## LiMg3Zn (Cmcm), (001) surface
r2SCAN results
specific surface energy: 0.79 J/m²

## Cu$_2$ZnInGaSe$_5$ (C222$_1$, orthorhombic)
HSE06 results
E$_{form}$: -0.66 eV atom⁻¹

## MnCu$_5$ (C2/m, monoclinic)
PBEsol results
average phonon-limited current spin polarization: 70 %
max. current spin polarization P$_{max}$ over all directions (e–ph scattering only): 77 %
magnitude of the average transport spin polarization (electron–phonon scattering only): 70 %
phonon-limited resistivity along the most conductive direction at 300 K: 3.51 uOhm cm

## NiInSb(210) slab (F$\bar{4}$3m, cubic), non-spin-polarized
r2SCAN+rVV10 results
work function φ: 4.45 eV

## NbSe$_5$(010) slab (C2/m, monoclinic)
r2SCAN+rVV10 results
ionization energy: 5.05 eV

## Zr5Pb3O (P63/mcm)
the Boltzmann equation for a metal (on r2SCAN's electron-phonon coupling, with PBEsol's spin-orbit correction) results
electron λ$_{mfp}$ (300 K, r2SCAN, any SOC correction applied): 2.6 nm
resistivity due to phonon scattering at 300 K, calculated with the r2SCAN functional and any correction for spin-orbit interaction: 103.92 uOhm cm
r2SCAN resistivity of a square wire of width 8 nm at 300 K, including any spin-orbit correction: 52.0 uOhm cm
electron Drude lifetime τ$_D$ at T = 300 K from r2SCAN, with spin–orbit correction if any: 6.4 fs
resistivity anisotropy ρ$_{max}$/ρ$_{min}$: 5.77
phonon-limited resistivity along the most conductive direction at 300 K: 46.64 uOhm cm

## YCoAl$_2$ (Cmcm, orthorhombic)
PBEsol results
shear modulus G: 48 GPa
Young's modulus: 122 GPa

## Ca2NiRh4B4 (Fmmm), (133) surface, no spin
r2SCAN results
work function φ: 3.91 eV

## Ti$_3$ON$_3$ (I$\bar{4}$3m, cubic)
phonons alone in r2SCAN, at 300 K results
electron λ$_{mfp}$ (300 K, r2SCAN, any SOC correction applied): 2.8 nm
phonon-limited electrical resistivity at 300 K: 140.20 uOhm cm

## ScHf$_4$C$_5$ (R$\bar{3}$m, rhombohedral)
r2SCAN results
bulk elastic modulus: 223 GPa

## CaLaCrTiO$_6$ (P2$_1$, monoclinic)
r2SCAN+U results
E$_{form}$: -3.32 eV atom⁻¹

## CaVO$_2$ (R$\bar{3}$m, rhombohedral), temperature: 300, mass of: Ca, mass: 50.9
Boltzmann equation in r2SCAN+U, with Ca's mass set to 50.9 results
mean relative phonon linewidth at 300 K (BTE, r2SCAN+U, one element's mass changed): 0.80 %
off-diagonal fraction of the phonon thermal conductivity at 300 K in an r2SCAN+U BTE calculation with the mass of one atomic species changed: 0.41 %
four-phonon scattering fraction for heat-carrying phonons at 300 K (BTE, r2SCAN+U, one element's mass changed): 4.8 %
mean free path above which phonons carry half of the heat at 300 K (Boltzmann transport equation, r²SCAN+U, altered mass for one element): 51.7 nm

## SrW$_4$O$_{12}$ (Im$\bar{3}$m, cubic), temperature: 300, grain: 20, mass of: Sr, mass: 300.0
Boltzmann equation in r2SCAN+rVV10, with Sr's mass set to 300 results
remark: without scattering by electrons; metallic, and in good metals electrons carry most of the heat; the lattice part leaves out scattering by electrons, so may be too high
b-direction κ$_{ph}$ at 300 K from the Peierls–Boltzmann equation at the r²SCAN level, with one element assigned a different atomic mass: 17.78 W m-1 K-1
c-axis lattice thermal conductivity at 300 K from the Boltzmann transport equation in r2SCAN with the atomic mass of one element altered: 17.78 W m-1 K-1
mean LTC at 300 K and 20 nm grain size from BTE calculations with the r2SCAN meta-GGA after changing one element's atomic mass: 9.16 W m-1 K-1

## HgC$_4$F$_6$ (P$\bar{1}$, triclinic)
HSE06+D3 results
computed direct band gap: 5.21 eV
mass density: 3.66 g/cm3
energy relative to competing phases: 525 meV atom⁻¹

## Li$_4$NiSb$_2$O$_8$ (P2$_1$/c, monoclinic), temperature: 300, mass of: Sb, mass: 31.0
Boltzmann equation in r2SCAN+U, with Sb's mass set to 31 results
mean relative phonon linewidth at 300 K (BTE, r2SCAN+U, one element's mass changed): 2.30 %
off-diagonal fraction of the phonon thermal conductivity at 300 K in an r2SCAN+U BTE calculation with the mass of one atomic species changed: 24.00 %
four-phonon scattering fraction for heat-carrying phonons at 300 K (BTE, r2SCAN+U, one element's mass changed): 6.0 %
mean free path above which phonons carry half of the heat at 300 K (Boltzmann transport equation, r²SCAN+U, altered mass for one element): 32.8 nm

## Ca$_2$HgZnS$_4$ (I$\bar{4}$, tetragonal)
r2SCAN results
mass density: 3.73 g/cm3
energy relative to competing phases: 199 meV atom⁻¹
cohesive energy E$_c$: 3.57 eV atom⁻¹

## ordered Hg$_{0.25}$Zn$_{0.75}$Te (Pmn2$_1$, orthorhombic)
r2SCAN results
shear modulus G: 21 GPa
Young's modulus: 56 GPa

## Mg$_3$Nb$_6$O$_{11}$ (P$\bar{3}$m1, trigonal)
r2SCAN, of the electrons alone, at long wavelengths results
double refraction: 0.550
refractive index: 2.608

## NiSb2O4 (P42/mbc)
r2SCAN+U+rVV10 results
remark: without scattering by spins
BTE-calculated LTC along the a axis at 300 K using r2SCAN+U: 2.46 W m-1 K-1
r2SCAN+U phonon thermal conductivity in the b direction at 300 K from the Boltzmann transport equation: 2.46 W m-1 K-1
c-axis lattice thermal conductivity at 300 K from the Boltzmann transport equation with r2SCAN+U: 3.12 W m-1 K-1
orientation-averaged κ$_{ph}$ at 300 K with all elements monoisotopic (Boltzmann transport, r2SCAN with a Hubbard U correction): 2.71 W m-1 K-1
lattice thermal conductivity along the most conductive direction at 300 K (BTE, r2SCAN+U): 3.12 W m-1 K-1

## Hf4NbC4 (I4/m)
r2SCAN results
E$_{form}$: -0.91 eV atom⁻¹

## GdRhTe (F$\bar{4}$3m, cubic), temperature: 300
Boltzmann equation in the hybrid HSE06 results
remark: without scattering by spins, k-mesh untested
average lattice thermal conductivity at 300 K from the Boltzmann transport equation (HSE06): 6.02 W m-1 K-1
lattice thermal conductivity along the least conductive direction at 300 K (BTE, HSE06): 6.02 W m-1 K-1
lattice thermal conductivity anisotropy ratio κ$_{max}$/κ$_{min}$ at 300 K (BTE, HSE06): 1.00

## hexagonal vanadium diboride
r2SCAN results
shear modulus G: 257 GPa
Young's modulus: 597 GPa
lab value: Young's modulus = 510 GPa

## Cu3GeH (Pm-3m)
r2SCAN+rVV10 results
bulk elastic modulus: 142 GPa

## AcHf2N3 (Immm)
r2SCAN results
bulk elastic modulus: 188 GPa

## BaAg$_2$SiTe$_4$(011) slab (I222, orthorhombic)
r2SCAN+rVV10 results
remark: perhaps lowered by a distortion
specific surface energy: 0.47 J/m²

## ZnIn$_2$SnO$_6$ (R3, rhombohedral)
an optimally tuned hybrid with spin-orbit coupling results
computed VBM–CBM gap: 3.48 eV

## ZnZrNb$_2$O$_8$ (C2/c, monoclinic)
r2SCAN results
bulk elastic modulus: 133 GPa

## melilite-type barium magnesium disilicate
r2SCAN results
aa component of the lattice thermal conductivity tensor at 300 K (BTE with r2SCAN force constants): 4.10 W m-1 K-1
b-axis lattice thermal conductivity at 300 K from the Boltzmann transport equation with r2SCAN: 4.10 W m-1 K-1
c-axis lattice thermal conductivity at 300 K from the Boltzmann transport equation with r2SCAN: 2.69 W m-1 K-1
cutoff MFP giving half of the total lattice thermal conductivity at 300 K by the BTE with the r2SCAN meta-GGA: 44.2 nm
average lattice thermal conductivity κ$_L$ at 300 K without isotope scattering (Boltzmann transport equation, r2SCAN): 3.67 W m-1 K-1
r2SCAN BTE 4ph share of heat-carrying phonon scattering at T = 300 K: 5.7 %

## In$_4$Se$_3$ (tetraindium triselenide) (Pnnm, orthorhombic)
G₀W₀@r2SCAN results
computed lowest direct QP bandgap (G0W0, before subtracting the exciton binding energy): 0.78 eV

## GeAsSe (Pnna)
r2SCAN+rVV10 results
aa component of the lattice thermal conductivity tensor at 300 K (BTE with r2SCAN force constants): 4.77 W m-1 K-1
b-axis lattice thermal conductivity at 300 K from the Boltzmann transport equation with r2SCAN: 5.24 W m-1 K-1
c-axis lattice thermal conductivity at 300 K from the Boltzmann transport equation with r2SCAN: 0.79 W m-1 K-1
cutoff MFP giving half of the total lattice thermal conductivity at 300 K by the BTE with the r2SCAN meta-GGA: 46.9 nm
average lattice thermal conductivity κ$_L$ at 300 K without isotope scattering (Boltzmann transport equation, r2SCAN): 3.72 W m-1 K-1
r2SCAN BTE 4ph share of heat-carrying phonon scattering at T = 300 K: 10.7 %

## Co$_4$Ga$_3$Ge (R3, rhombohedral)
r2SCAN+DMFT at 600 K with a fixed double counting results
light transmittance τ$_v$ (metal film, thickness 10 nm, DMFT): 26 %
computed paramagnetic-state gap in the dynamical mean-field theory calculation of optical properties: 0.0 eV
DMFT optical conductivity integrated up to 0.5 eV, normalized to the band-structure value: 85 %
α$_{DMFT}$(λ = 5000 nm): 22.8 per μm
DMFT-calculated reflectivity R at λ = 5000 nm: 81 %
α$_{sol}$ (flat surface, DMFT): 48.4 %

## α-vanadyl sulfate (P4/n, tetragonal)
Boltzmann equation in the hybrid HSE06+D3 results
remark: without scattering by spins
lattice thermal conductivity anisotropy ratio κ$_{max}$/κ$_{min}$ at 300 K (BTE, HSE06): 3.52
lattice thermal conductivity along the least conductive direction at 300 K (BTE, HSE06): 4.29 W m-1 K-1
average lattice thermal conductivity at 300 K from the Boltzmann transport equation (HSE06): 11.50 W m-1 K-1
average lattice thermal conductivity at 300 K for a grain size of 50 nm (HSE06): 7.4 W m-1 K-1